Computed values

According to DFT-r2SCAN, the (100) facet of Au$_8$GaK$_4$ in C2/m, no. 12 has a work function of 2.92 eV.